optB88-vdW on rev-vdW-DF2 geometries gives an ordered monolayer of the thiol C6H5F9S (R-SH → RS* + ½ H2, R = 1H,1H,2H,2H-perfluorohexyl) on bare Ag(111) surface (remark: this kind of calculation missed its lab check; without the metal adatoms that real thiolates bind) a packing density with the lowest energy per molecule (out of 2.32, 2.78 and 3.47) of 2.32 molecules/nm². ωB97X-D3(BJ) gives gaseous PdCp (name: (cyclopentadienyl)palladium) (remark: a structure keeps a stray imaginary mode) a shortest Pd-C distance (center to ligand) of 2.303 Å and a longest Pd-C distance (center to ligand) of 2.383 Å. LAK on r2SCAN geometries gives an O atom (bonded to 1 In, 2 Ga and 1 Zn; 3.18 Å from the defect) at an O vacancy holding one H (charge -1; as H on metal; the missing O was bonded to 2 In and 1 Zn; nearest metals In at 2.0 Å, In at 2.1 Å, Zn at 2.4 Å, Ga at 2.8 Å and Ga at 2.9 Å) in am-InGaZnO4 (remark: such values missed their lab check; a learned potential made the glass; metals trap two of the electrons, and in HSE06 such forms are almost never as stable as charge +1) a quadrupole coupling C_Q of ¹⁷O of -2.65 MHz. r2SCAN+rVV10 predicts that AlCl3 on hydroxylated monoclinic HfO2(001) with 7.6 bridging OH per nm² (molecular adsorption, coverage 0.95 nm⁻²) (remark: at best metastable, as a reacted form is lower in r2SCAN+rVV10) has a deformation energy of the surface of 0.85 eV, a deformation energy of the adsorbate of 0.79 eV, an interaction energy of the deformed adsorbate and surface of -4.46 eV, a nonlocal dispersion term of the adsorption energy of -0.41 eV, a zero-point energy change on adsorption of 0.04 eV and a highest harmonic wavenumber of the adsorbate of 764 cm-1. scalar-relativistic Hartree-Fock gives the Sc + Cr system (two neutral atoms in free space) (head-on impact, CM-frame energies, lowest electronic state obtained) (remark: not checked against measurements) a distance of closest approach (at 10 eV) of 1.529 Å, a distance of closest approach (at 30 eV) of 1.209 Å, a distance of closest approach (at 100 eV) of 0.919 Å, a distance of closest approach (at 300 eV) of 0.697 Å, a distance of closest approach (at 1000 eV) of 0.4953 Å and a distance of closest approach (at 3000 eV) of 0.3312 Å. rev-vdW-DF2//r2SCAN+rVV10 predicts that the clean Ni(100) surface (0.96 nm² supercell) has a work function of 5.19 eV. r2SCAN+rVV10 gives HfO2 with the monoclinic P21/c structure and 6.25% cationic substitution by Ti (epitaxially strained to the (001) plane of the polar phase at -1% biaxial strain, in its own lowest-energy orientation, single Hf30Ti2O64 SQS) (remark: not checked against measurements) an energy relative to the polar Pca21 film of -41.0 meV per formula unit. RPBE//rev-vdW-DF2 predicts that cyclo[CCHCH2CH2CHCH]* + * → cyclo[CCHCH2CHCHCH]* + H* over Co(0001) (remark: not checked against measurements) has a reaction energy (each species adsorbed separately) of -0.10 eV. PBE0-D3(BJ)/SMD//B3LYP-D4 gives the aqueous reaction HCl + [Si(OH)3(OAl(OH)3)]⁻ → Si(OH)4 + [AlCl(OH)3]⁻ (1 molar in pure water, molecules treated as undissociated, explicit solvent omitted) (remark: checked against only a few measurements) a Gibbs energy of reaction at 25 °C of -30.4 kJ/mol. PBEsol ΔSCF on r2SCAN+rVV10 geometries gives an In atom (bonded to 3 C, and to O of the surface) of intact adsorbed InMe3 on α-quartz SiO2(0001) with 9.7 geminal silanols per nm² (coverage 0.70 per nm²) (remark: not checked against measurements) a core-level In 3d5/2 binding-energy shift (relative to In bonded to 3 C in gaseous InMe3) of -1.07 eV. r2SCAN gives Ca on In's site in zinc-blende InP [F-43m] (charge -1) an on-site force constant of Ca (in any direction) of 7.1 eV/Å². r2SCAN+rVV10 on rescaled rev-vdW-DF2 geometries gives one F atom filling a single Co vacancy 0.1 Å beneath the Co/Si-terminated (100) facet of CoSi (F displaced from the lattice site after relaxation) (remark: the same calculation in rev-vdW-DF2 missed its lab check on pure metals; the slab may have a lower magnetic state; the clean slab may be magnetic; metastable, as the impurity lies lower away from the site) a substitution energy (F taken from gaseous HF minus ½ H2, Co returned to ferromagnetic solid Co) of -0.27 eV. HISS predicts that one H substituting for O in amorphous In-Ga-Zn oxide (In:Ga:Zn = 2:3:1) (mean value over the sites) (remark: a learned potential made the glass; not checked against measurements; in r2SCAN it would probably ionise first at some sites) has a lowest single-hop barrier (charge +1, from H on metal to a hydroxyl) of 1.52 eV and a lowest single-hop barrier (charge +1, H moves among the metals) of 1.33 eV. LDA predicts that wurtzite GaN doped with 50% Sc on the cation sites ((0001) film, biaxial strain ε = -3%, one quasi-random cation arrangement in a Ga24Sc24N48 cell) (remark: the same calculation in HSE06 missed its lab check) has a calculated band gap (counting any defect levels) of 3.08 eV. r2SCAN predicts that Sn-doped 3C-SiC (F-43m, 4.5×10²⁰ cm⁻³, 0.926% of C sites substituted) (neutral dopants arranged periodically, fixed undoped r2SCAN cell, without spin-orbit interaction) (remark: not checked against measurements) has a band velocity relative to the undoped band's (corrected for the array's band folding, conduction band, at the level that one electron per dopant would reach) of 1, a spectral weight kept by the unfolded band (conduction band, at the level that one electron per dopant would reach) of 92 %, a share of the band on Sn (conduction band, at the level that one electron per dopant would reach) of 1.8 % and a share of the band on the replaced atom before doping (conduction band, at the level that one electron per dopant would reach) of 0.3 %. one-shot HSE06 on r2SCAN+rVV10 orbitals and geometries predicts that a free-standing slab model of the anatase (I41/amd) TiO2 (001) surface containing 6 cation layers (3 adsorbed HF per face in a 2×2 cell (57 Å²)) (remark: not checked against measurements; sensitive to the arrangement of H) has a change in ionisation energy from the bare film (from the bulk band edge, mean of both faces) of 0.58 eV. scalar-relativistic r2SCAN predicts that the Fe + W system (two neutral atoms in free space) (lowest electronic state found, classical scattering, repulsive part of the potential, vs. center-of-mass energy) (remark: not checked against measurements) has a momentum-transfer cross section (at 100 eV) of 3.84 Å², a momentum-transfer cross section (at 300 eV) of 2.57 Å², a momentum-transfer cross section (at 1000 eV) of 1.53 Å² and a momentum-transfer cross section (at 3000 eV) of 0.854 Å². RPBE on r2SCAN+rVV10 geometries predicts that one Mg atom on free-standing monolayer 1T-PtSe2 with one Se vacancy in the upper face (remark: the same calculation in r2SCAN+rVV10 missed its lab check) has a binding energy (at its deepest site, against the free atom, positive if bound) of 1.69 eV, an energy relative to the free atom (at the transition state for passing through) of -0.60 eV, an energy relative to an adatom on the pristine sheet (at its deepest site) of -1.35 eV and an energy relative to an adatom on the pristine sheet (at the transition state for passing through) of -0.26 eV. HSE06 predicts that a pair made of a Si atom occupying a La lattice site and a vacant O site in A-type La2O3 (lowest-energy configuration for each charge state) (remark: not checked against measurements) has a transition level above valence band (+3/+2) of 3.71 eV. PBE0-D3(BJ)//ωB97X-D3(BJ) predicts that the vapor-phase elimination of atomic F from IF6 to give IF5 (remark: not checked against measurements) has a bond dissociation energy at 0 K of 1.14 eV. DLPNO-CCSD(T)/CBS//B3LYP-D4 plus ωB97M-V/SMD solvation with no outer waters and a literature proton hydration energy predicts that the aqueous equilibrium [VO(OH)3] + Cl⁻ + H2O + H⁺ ⇌ [VO2Cl(H2O)3] (remark: not checked against measurements, and ωB97M-V/SMD's mean absolute error on binding constants is 8.1 log units; a large T1 diagnostic) has a log10 of the equilibrium constant at 25 °C of 9.1. transition-state theory on ωB97M-V//r2SCAN+rVV10 gives the reaction O-H* + HfCl4 → O-HfCl3* + HCl at a full inhibitor layer of trimethoxy(propyl)silane (bound by Si(nPr)(OMe)3 + H* → SiC5H13O2* + CH4O; 1.6 per nm²) on amorphous Ta2O5 with 4.7 OH per nm² (1.27 nm² cell, gas at 10 Pa) (remark: not checked against measurements; one patch of a glass that a learned potential made; the slab has a lower form; with estimated vibrations) a log10 of the net rate per site in s⁻¹, ignoring competing reactions (150 °C) of 4.0, a log10 of the net rate per site in s⁻¹, ignoring competing reactions (250 °C) of 4.1 and a log10 of the net rate per site in s⁻¹, ignoring competing reactions (350 °C) of 4.1. r2SCAN+rVV10 gives the reaction HfCl4 → HfCl3* + Cl* at a full inhibitor layer of butanethiol (bound by BuSH → C4H9S* + ½ H2; 6.1 per nm²) on bare Cu(111) (1.48 nm² cell) (remark: an inhibitor lifts off the surface, over an unknown barrier; includes a rearrangement of the surface; the inhibitors move aside, over an unknown barrier) a reacting Hf-Cl distance at the transition state of 3.44 Å and a reacting Cl-Cu distance at the transition state of 3.45 Å. r2SCAN gives an In atom (neighbours O at 2.08, 2.09, 2.10 and 2.10 Å; nearest metal Zn at 3.19 Å; 4.7 Å from the defect) at an O vacancy (charge +1; the missing O was bonded to 1 In, 1 Ga and 1 Zn; nearest metals Ga at 1.7 Å, Zn at 2.0 Å, In at 2.1 Å, In at 3.3 Å and Zn at 3.4 Å) in amorphous In-Ga-Zn oxide (In:Ga:Zn = 2:1:2) (remark: a learned potential made the glass; the structure isn't a minimum in HSE06; this form is never the stable one in HSE06) a net s spin on the atom (in its PAW sphere) of 0.002 electrons, a net p spin on the atom (in its PAW sphere) of 0.001 electrons and a net d spin on the atom (in its PAW sphere) of 0.001 electrons. transition-state theory on CCSD(T)//PBE0-D3(BJ) gives the gas-phase reaction ZnMeEt → ZnHMe + C2H4 (remark: not checked against measurements) a log10 of the high-pressure rate constant in s⁻¹ (200 °C) of -8.5, a log10 of the high-pressure rate constant in s⁻¹ (300 °C) of -4.7 and a log10 of the high-pressure rate constant in s⁻¹ (400 °C) of -2.0. r2SCAN gives a Ga atom (neighbours O at 1.81, 1.81 and 1.91 Å; H at 1.60 Å; nearest metal Zn at 2.72 Å; 1.6 Å from the defect) at an O vacancy holding two H (charge 0; as two H on metals; the missing O was bonded to 1 In, 2 Ga and 1 Zn; nearest metals Ga at 1.8 Å, Ga at 2.1 Å, In at 2.1 Å, Zn at 2.6 Å and Zn at 3.6 Å) in a-InGaZnO (In:Ga:Zn = 1:2:1) (remark: such values missed their lab check; a learned potential made the glass; the sign means little, as η is near 1) a quadrupole coupling C_Q of ⁷¹Ga of -19.2 MHz and a field-gradient asymmetry η of 0.99. harmonic transition-state theory on r2SCAN+rVV10//rev-vdW-DF2 predicts that the reaction MoO2(CH3C(O)CC(CH3)O)(acac)* → MoO2(acac)* + CH3C(O)CC(CH3)O* on Mo(110) (acac: acetylacetonate) (remark: the same calculation in rev-vdW-DF2 missed its lab check on barriers; the barrier may be too low, as DFT didn't follow the whole path; the barrier may be far too high, as the path may not begin at the reactant's lowest pose) has a log10 of the backward rate constant in s⁻¹ (300 °C, per site at unit coverages) of -2.3. PBEsol gives tantalum-doped, titanium-deficient rutile TiO2 (4 Ta_Ti and 1 Ti vacancy per 16-formula-unit supercell) (lowest-energy configuration found, relaxed to zero stress, space group C2, ideal rutile axes with a ≤ b, single domain at 0 K and constant strain) (remark: the same calculation in r2SCAN+rVV10 missed its lab check; the rutile cell can't hold a distortion that may lower it; functionals disagree on whether it's polar; the cell is polar, so this may be a frozen ferroelectric's response; undoped rutile TiO2 comes out much too soft) a lowest principal static permittivity of 156, a middle principal static permittivity of 186 and a highest principal static permittivity of 233. transition-state theory on r2SCAN+rVV10 gives trimethoxy(phenyl)silane adsorbed on amorphous Al2O3 with 7.2 OH per nm² (2.22 nm² cell) (remark: not checked against measurements; one patch of a glass that a learned potential made; the slab has a lower form) a Arrhenius activation energy of molecular desorption (250 °C) of 1.54 eV, a log10 of the prefactor of molecular desorption in s⁻¹ (250 °C) of 20.9, a log10 of the rate constant of molecular desorption in s⁻¹ (150 °C) of 2.5, a log10 of the rate constant of molecular desorption in s⁻¹ (250 °C) of 6.1, a log10 of the rate constant of molecular desorption in s⁻¹ (350 °C) of 8.4 and a log10 of the rate constant of molecular desorption in s⁻¹ (450 °C) of 10.1. transition-state theory on r2SCAN+rVV10 predicts that the reaction Ru(EtCp)2 → C14H17Ru* + H* (by C-H scission; Ru(EtCp)2 = bis(ethylcyclopentadienyl)ruthenium) at a full inhibitor layer of butanal (bound by butanal → C4H7O* + ½ H2; 4.0 per nm²) on clean W(110) surface (1.48 nm² periodic slab, gas held at 10 Pa) (remark: not checked against measurements; assumes that the H is carried off; with estimated vibrations) has a log10 of the net rate per site in s⁻¹, ignoring competing reactions (150 °C) of -16.4, a log10 of the net rate per site in s⁻¹, ignoring competing reactions (250 °C) of -13.6 and a log10 of the net rate per site in s⁻¹, ignoring competing reactions (350 °C) of -11.7. r2SCAN+rVV10 predicts that TiO2:Be (rutile, 1 Be_Ti + 1 V_O in 16 f.u.) (lowest-energy arrangement identified, zero stress, space group P1, ideal rutile cell setting with a ≤ b) (remark: not checked against measurements; the rutile cell is partly reconstructed; the rutile cell can't hold a distortion that may lower it) has a lattice constant a of 4.578 Å, a lattice constant b of 4.640 Å, a lattice constant c of 2.938 Å, a volume per formula unit of 31.20 Å³ and a largest deviation of a cell angle from 90° of 0.8 degrees. r2SCAN+rVV10 predicts that wurtzite Zn0.67Mg0.33O doped with 4.17% Sr on the cation sites (σ = 0, single SQS configuration, Zn30Mg16Sr2O48) (remark: not checked against measurements) has a longitudinal sound speed along c at open circuit of 6.64 km/s.